Computed values

At the MACE-MPA-0 (machine-learned potential) level, FeNi2ZnAl2 (space group Pm) shows a formation energy per atom of -0.4 eV/atom.

According to PBE+D3(BJ), LiSi2N3 (space group Cmc21) (remark: doubtful: it includes the strain energy of another functional's geometry) has a formation energy per atom of -1.3 eV/atom.

At the DFT (PBEsol) level, B6AlInP4As4 (space group P1, triclinic) shows a formation energy per atom of 0.0 eV/atom.

At the PET-OMat-S (machine-learned potential) level, PdTaNbS6 (space group Cm, monoclinic) (remark: doubtful: it includes the strain energy of another functional's geometry) shows a formation energy per atom of -0.8 eV/atom.